Calculated properties

Formula & Symmetry & Method & Remark & Result \\
\hline
YThTeBr5 & Pm & rev-vdW-DF2 & - & net moment 0.00 μB/atom \\
AgMn(SeO$_{3}$)$_{2}$ & #2 & r2SCAN & - & density 5.21 g/cm³; energy above competing phases 108 meV/atom; cohesive energy 3.79 eV/atom \\
Ni$_{4}$CrCl$_{10}$ & #2 & r2SCAN+U+rVV10 & the magnetic order is undecided & largest atomic moment 3.45 μB; magnetisation 0.00 T; lead of parallel spins over the best other order -8 meV per magnetic atom \\
wurtzite MnO & #186 & r2SCAN+U & - & hole mass in the heaviest direction 20.63 mₑ; density-of-states mass of the holes 7.35 mₑ; holes' distance to the next band at their edge 0.22 eV; holes' least distance to the next band, among the states near their edge 0.00 eV \\